Calculated properties

## Zr$_3$N$_4$ (space group I$\bar{4}$3d, No. 220), neutral vacancy on the Zr sublattice (V$_\text{Zr}$), 28-atom cell
DFT-r2SCAN results
avg. 1NN radial relaxation around the defect (+ outward, − inward): 0.449 Å
greatest distance moved by any host atom: 0.824 Å

## BAs (space group P6$_3$/mmc, No. 194)
DFT (LDA) results
E$_f$: 0.4 eV per atom